Computed values

At the HSE06 level, the point defect Bi_S (site 1 of 2) in Cu2CdSiS3Te in Cm, #8 (1 in 12) shows an energy of substitution of 2.67 eV.
At the r2SCAN level, Cs2HfCl4Br2 in C2/m shows a volume per atom of 33.1 Å³ per atom.
According to r2SCAN, Sr3PbGe2Se8 in C2, #5 has a mean nearest-neighbour (NN) distance of strontium for a coordination number of 8 of 3.315 Å and a mean nearest-neighbour (NN) distance of lead for a coordination number of 8 of 3.291 Å.
At the vdW-DF3-opt1 level, the Sc3Zn2Ga(110) surface in P4/mmm, #123 (7.0 Å film) (remark: doubtful: it includes the strain energy of another functional's geometry) shows a surface energy σ of 1.47 J/m².
At the MACE-MPA-0 (machine-learned potential) level, Heusler ScCu2Al shows a ΔHf of -0.42 eV per atom.
According to HSE06, the neutral point defect V_Sb in Sn3Sb4 in P-43m, #215 (28-atom cell, Sb-rich) (remark: doubtful: it includes the strain energy of another functional's geometry) has an energy of formation of 1.41 eV.
At the PBEsol level, Y2Pt in Pnma shows a near-Fermi-level density of states (DOS, window half-width ≈ 0.4 eV) of 0.927 states/eV per atom.
At the PET-MAD-S 1.6 (machine-learned potential) level, the Ag2Cu7Al3(010) surface in Imm2, #44 (11.1 Å film) shows a surface energy σ of 1.85 J/m².
According to evGW0@r2SCAN, Pt2AgS3 in P-3m1 has a theoretical bandgap of 0.27 eV.
At the PBEsol level, the (110) surface of La8AgCu2 in C2/m (5.0 Å film) shows a near-Fermi-level density of states (DOS, window half-width ≈ 0.2 eV) of 1.842 states/eV per atom.
According to PBEsol, the (11-20) surface of Mo4GaGeC2 in P-6m2 (6.2 Å film) has a near-Fermi-level density of states (DOS, window half-width ≈ 0.2 eV) of 0.761 states/eV per atom.
According to AM05, the point defect Sn_As in NaScAs2O7 in C2, #5 (25% Sn) has a net magnetic moment of the simulation cell (spin only) of 0.995 Bohr magnetons and a maximum spin magnetic moment on a single atom of 0.659 Bohr magnetons.
According to r2SCAN, the neutral point defect V_As (site 3 of 5) in Al7P2As5 in Cm, #8 (42-atom cell, from the pure elements) has an energy of formation of 4.46 eV.
At the r2SCAN+rVV10 level, AsS2 in P2_1, #4 shows a theoretical widest DOS gap near the Fermi level EF of 1.435 eV and a theoretical highest occupied to lowest unoccupied eigenvalue gap of 1.435 eV.
According to PBEsol, the point defect Au_Rh (next to 5 Pt and 7 Rh) in Rh7Pt5 in C2/m, #12 (1 in 21) has a near-Fermi-level density of states (DOS, window half-width ≈ 0.4 eV) of 1.545 states/eV per atom.
At the PET-MAD-S 1.6 (machine-learned potential) level, Ba3SrIn4P4 in I4mm shows a ΔHf of -0.84 eV per atom.
According to PET-OMat-S (machine-learned potential), the (100) surface of FePtCu in Imm2 (5.4 Å film) has a surface energy σ of 1.92 J/m².
According to HISS, the point defect Nb_Mo in La2MoO5 in I4/m, #87 (1 in 4) (remark: doubtful: the run may have ended in a false, metastable or unconverged electronic or spin state) has a net magnetic moment of the simulation cell (spin only) of 3 Bohr magnetons and a maximum spin magnetic moment on a single atom of 0.409 Bohr magnetons.
At the PET-MAD-S 1.6 (machine-learned potential) level, La3Al2Ga2 in Immm, #71 shows a ΔHf of -0.60 eV per atom.
According to TM, the neutral point defect Sn_Pb in Pb2CdSn2S5 in C2/m, #12 (30-atom cell, from the pure elements) (remark: doubtful: it includes the strain energy of another functional's geometry) has an energy of formation of 0.36 eV.
According to r2SCAN, the Ca3Bi2Sb(10-10) surface in P6_3/mcm, #193 (7.2 Å film) (remark: doubtful) has an electron work function of 3.55 eV.
At the r2SCAN+D3(BJ)-ATM level, the RbNa4I5(010) surface in C2/m, #12 (9.3 Å film) (remark: doubtful: it includes the strain energy of another functional's geometry) shows a surface energy σ of 0.26 J/m².
According to PBEsol, the point defect Ge_In (next to 3 S and 3 Se) in In4Se3S2 in C2/m, #12 (1 in 12) has a near-Fermi-level density of states (DOS, window half-width ≈ 0.4 eV) of 0.236 states/eV per atom.
According to HSE06, the Ta3In(110) surface in P4/mmm, #123 (4.8 Å film) (remark: doubtful) has a near-Fermi-level density of states (DOS, window half-width ≈ 0.2 eV) of 0.603 states/eV per atom.